First-principles data

orthorhombic ZrSc5GaTe2 (space group Amm2) by SCAN (remark: doubtful: it includes the strain energy of another functional's geometry) -> formation energy referenced to the P-62m phases of Sc6GaTe2 and Zr6GaTe2 -16.24 meV atom⁻¹
orthorhombic Zr4Sc2GaTe2 (space group Amm2) by DFT-PBE (remark: doubtful: it includes the strain energy of another functional's geometry) -> formation energy referenced to the P-62m phases of Sc6GaTe2 and Zr6GaTe2 -18.99 meV atom⁻¹